Compound, Symmetry, Case, Method, Remark, Result
loss of NCO from AlH(NCO) to give AlH in the gas phase, -, -, r²SCAN-D4//ωB97X-D3(BJ), not checked against measurements, bond dissociation energy (BDE) at 0 K 4.06 eV
Mg at the Σ5 (310)/[001] symmetric tilt GB in body-centred cubic Mo, -, "substituting on the most open Mo site, one solute atom per 0.78 nm²", DFT-r2SCAN, this method missed its lab check, E_seg vs. substitutional solute in bulk Mo (E_seg < 0: segregation favored) -0.23 eV
the asymmetric 52.2° grain boundary (5 -11 3)/(-5 -9 7) (Σ31) in fcc Ir, -, -, RPBE, not checked against measurements, grain boundary formation energy 1.45 J m⁻²
isolated slab with 5 metal-atom layers built from bulk ferroelectric Pca21 ZrO2 in the (111) orientation, -, "polar axis c, bare", r²SCAN on r²SCAN+rVV10 geometries, not checked against measurements; includes the effect of the field from its faces' net charge, "surface excess energy per unit area relative to the parent crystal, averaged over both sides 1.349 J m⁻²; energy measured from that of the bulk P21/c monoclinic structure 435.1 meV per cation"
substitutional H on an O site (H_O) in low-density amorphous InGaZnO4 (4.75 g/cm³), -, "charge 0, with H bonded to In at 1.84 Å, Zn at 1.85 Å, and 2.60 Å from the nearest O", DFT-r2SCAN, a learned potential made the glass, Bader atomic charge of H -0.44 e
LuCoGe2, "Cmcm, No. 63", "r2SCAN structure, axes a < c < b", DFT-PBEsol, -, ballistic conductance per unit area across the (001) plane 0.746 ×10¹⁵ S/m²; ballistic conductance per unit area across the (100) plane 0.626 ×10¹⁵ S/m²; ballistic conductance per unit area across the (010) plane 0.316 ×10¹⁵ S/m²; ballistic conductance per unit area across the (110) plane 0.616 ×10¹⁵ S/m²; ballistic conductance per unit area across the (101) plane 0.707 ×10¹⁵ S/m²; ballistic conductance per unit area across the (011) plane 0.730 ×10¹⁵ S/m²
W-site Ag in amorphous W36Si14N50, -, mean over sites, PBEsol on r²SCAN geometries, not checked against measurements; a learned potential made the glass; some hops differ from the host atom's; only 2 sites gave a value; sites were chosen for an easy hop of the host's atom, solute–vacancy binding energy for an adjacent W vacancy (positive = attraction) 0.59 eV
alpha-alumina, -, "W_Al center, neutral, 3 unpaired electrons, 1e20 defects/cm³", HSE06 (partly with r²SCAN force constants) + T-matrix and Boltzmann transport, the same calculation in r2SCAN missed its lab check; leaves out scattering by the defect's spin or reorientation; may not be converged in the phonon mesh, "κL (⊥ c, 300 K) 24.4 W m⁻¹ K⁻¹; κph(300 K) along c 25.3 W m⁻¹ K⁻¹"
NbN, P-6m2, "H trapped at a vacancy of N, H next to 6 Nb and 2 N", r²SCAN+rVV10 on rescaled r²SCAN geometries, not checked against measurements, "ZPE-uncorrected E_bind(H_i–vacancy) with attraction taken as positive 0.50 eV; trapping energy of interstitial hydrogen at the vacancy (positive if trapping is favourable, including r2SCAN zero-point energy) 0.66 eV"
β-Si3N4(0001) with 6.0 NH2/nm² and 6.0 NH/nm², -, "band of the wag of NH2 bonded to two Si (one mode per cell) at the reacting site before the step N-MoF5* + NH3 → N-MoF4(NH2)* + HF (earlier: MoF6 binds at N-H and loses F as HF; one surface proton had also moved), 1.5 nm² cell", DFT-PBEsol, "not checked against measurements; rough, from few k-points", total in-plane IR intensity per cell (both components added) 230 km/mol
amorphous form of Ga2O3, -, "O atom (bonded to 3 Ga; 2.79 Å from the defect) (the lower in shift of 2 such) at interstitial H (charge -1; as H on metal; nearest metals Ga at 1.5 Å, Ga at 2.3 Å, Ga at 3.0 Å, Ga at 3.4 Å and Ga at 3.5 Å)", DFT-r2SCAN, "not checked against measurements; a learned potential made the glass; usually not the lowest form at this charge; includes a lasting rearrangement of the glass; without the cell's charged background, about 0.2 eV higher per unit of positive charge; with the core hole its sign may differ", initial-state O 1s core-level binding energy shift relative to the O average in the defect-free film -0.20 eV; initial-state O 1s core-level shift (CLS) from the same atom's binding energy in the pristine structure -0.04 eV
a-SiO2 (4.1 OH/nm²), -, "reaction [CHO2]* + HfCp(NMe2)3 → NMe2* + [CHO2]Hf(C5H5)(NMe2)2 (HfCp(NMe2)3 = (cyclopentadienyl)tris(dimethylamido)hafnium) at a full inhibitor layer of HCOOH (bound by HCOOH + OH* → CHO2* + H2O; 4.1 per nm²), less one molecule per cell,, 1.45 nm² cell", rev-vdW-DF2//r²SCAN+rVV10, "not checked against measurements; from a constrained structure, not a true saddle; one patch of a glass that a learned potential made; the slab has a lower form", ΔE‡ relative to the separated reactants -0.15 eV; activation energy Ea referenced to the adsorbed state 0.74 eV
niobium gallium carbide MAX phase, "P6_3/mmc, No. 194", r2SCAN structure, HSE06 + Boltzmann transport with a constant mean free path, the same calculation in r2SCAN missed its lab check; a component's sign depends on the scattering that is assumed; so anisotropic that a polycrystal's value can lie far from the mean, "ordinary Hall coefficient R0 at 295 K in a weak field parallel to a (negative for electron-like carriers) -1.21 ×10⁻¹⁰ m³/C; 295 K low-field ordinary Hall coefficient (B along c, electrons negative, holes positive) 1.25 ×10⁻¹⁰ m³/C; ordinary ⟨RH⟩ (295 K, B → 0, orientation average) -0.392 ×10⁻¹⁰ m³/C"
gas-phase ligand exchange Cu(iPr-amd) + BH3 → CuH + BH2N(C(CH3)(NCH(CH3)2))(CH(CH3)2), -, "iPr-amd: N,N'-diisopropylacetamidinate", ωB97X-D3(BJ), -, entropy change at 298 K and 1 bar from the separated reactants to the singlet activated complex of step 2 of 2 -173.3 J/(mol K); change in zero-point energy from the free reactants to the transition state of step 2 of 2 on the singlet surface 13.1 kJ/mol
the gas-phase dissociative ionization e⁻ + Si(OH)3(OEt) → Si(OH)2(OEt)⁺ + OH + 2 e⁻, -, -, B2GP-PLYP-D3(BJ)//ωB97X-D3(BJ), not checked against measurements, thermodynamic threshold (T = 0 K) 12.13 eV
Ga–As bond cleavage in Ga(OH)2(H2O)-AsH2 (a cluster model of GaAs) by HF in aqueous solution, -, "3 further explicit waters, etchant at 1 mol/L, a path on which the metal first binds the new group", ωB97M-V/SMD//B3LYP-D4, "this method missed its lab check; the metal has fewer neighbors than in many solids, so may react far more easily than its film; the metal may hold too few waters; ωB97M-V's barriers on metals are below measured ones", "ΔG‡ at 25 °C (maximum rise in G from the reactants or any prior minimum) 80.5 kJ/mol; log₁₀(k_TST/s⁻¹) per bond (25 °C, [etchant] = 1 M) -1.3"
N dopant at the O site of amorphous Ga-Zn-O with cation ratio Ga:Zn = 2:1, -, "at an O site originally bonded to Ga at 1.84 Å, Ga at 1.88 Å, Zn at 1.96 Å", DFT-HSE06, "a learned potential made the glass; not checked against measurements, and a related check on crystals missed; one site in one model", ε(-1/+1) − Ev 1.26 eV
TaSi2 (tantalum disilicide), "P6_422, No. 181", "(10-10) surface plane, outer planes as cut: Ta/Si2/Si/Ta2 at depths of 0.0/0.7/1.3/2.1 Å", r²SCAN+rVV10//rev-vdW-DF2, not checked against measurements, specific surface energy (at mid-range chemical potentials) 2.99 J m⁻²
reaction TiCl4(g) + SiHCl3(g) → Ti(SiCl3)Cl3(g) + HCl(g), -, -, PW6B95-D3(BJ)//ωB97X-D3(BJ), not checked against measurements, ΔH of reaction at 298 K 149.8 kJ/mol
gaseous PH(NMe2)⁻, -, anion of: (dimethylamido)hydridophosphorus, ωB97M-V//ωB97X-D3(BJ), -, 2S+1 (ground state) 1
organosilicate glass (SiCOH) with two methyl groups to three Si (modelled as Si27C18O45H54), -, "reaction Si-CH3 + HCl → Si-Cl + CH4 of one molecule with one Si-CH3 bond, at one 1.84 Å bond picked for a low transition state, with the attacked Si bonded to 3 O and 1 C, and the leaving C to 3 H and 1 Si at angles of 109°, 112° and 112° to the bond, at the transition state", r²SCAN+rVV10, the glass is a bond-switching model, imaginary normal-mode frequency with the remainder of the glass matrix immobilized 195 cm-1; Si–C distance (attacked atom to leaving atom) 2.30 Å; Si(attacked)–Cl(molecule) distance 2.84 Å; r(Cl_mol···H_transferred) 2.00 Å; distance d(C–H) between the leaving and transferred atoms 1.18 Å
Cl + Cd system (two neutral atoms in free space), -, "lowest electronic state found, the interaction energy over the bare nuclei's repulsion", scalar-relativistic r²SCAN, not checked against measurements; the basis may hold a barely bound electron too tightly, Coulomb screening function at an internuclear distance of 0.45 Å 0.0765
Ruddlesden-Popper Ca3Zr2O7, -, "(001) film at 0% biaxial strain, space group Cmc21", r²SCAN+rVV10, not checked against measurements, effective CN of Zr atoms 6; maximum Zr displacement from the ideal position 0.13 Å; maximum O displacement from the ideal position 0.70 Å
second intermediate in the aqueous cleavage of the Ge-Ge bond of GeH(OH)2-GeH3 (a cluster model of germanium) by OH⁻, -, "3 further explicit waters, etchant at 1 mol/L, associative path; at this point: with the bond broken and a new group on the center", B3LYP-D4/C-PCM, -, germanium–germanium separation along the bond to the leaving group 4.399 Å